Compound  Symmetry  Case  Method  Theoretical band gap [eV]
GaO4TlZn  #160  in the unit cell of ZnTlAlO4  PBE0  2.6